First-principles data

According to VASP (PBE+U), Ag(100)|NiO|NiO|NiO at −2% strain has a work function of 3.54 eV, an ordering energy of 64.7 meV and a work of separation of 0.411 J/m².

At the DFT code (r²SCAN) level, HfN/HfO2 (2.6 nm)/SiO2 (0.4 nm) with 3 N in the oxygen plane shows a threshold voltage of -0.734 V, a log10 of the gate leakage of -0.670 A/cm² and an effective work function of 3.47 eV.

According to our DFT code (LDA), ⅔ F + ⅓ Br on the Si face of 3C-SiC(111) has a grafting energy of -1.02 eV per site and an electron affinity of 6.06 eV.

According to r²SCAN, Zr4AuN2 in I4/mmm has a surface energy of the lowest termination of the easiest face of 1.18 J/m² and a work function of the lowest termination of the easiest face of 1.91 eV.